Q: What does GGA-PBEsol give for hexagonal LiO (P6_3/mmc)?
A: The lowest optical-branch frequency at the BZ center (negative for an imaginary mode) is 134.4 1/cm.